Simulation summary

PET-OMat-S (machine-learned potential) predicts that Zr4Ir2Co (space group R-3m) (-1% biaxial strain in the (0001) plane) has an energy relative to the unstrained cell of 1.710 meV/atom and a mean in-plane stress, positive in tension of -1.414 GPa.
PET-OMat-S (machine-learned potential) predicts that TiPdNi4 (space group No. 216) (-2.4% uniaxial strain along [001]) has an energy relative to the unstrained cell of 4.878 meV/atom and a uniaxial stress, positive in tension of -5.328 GPa.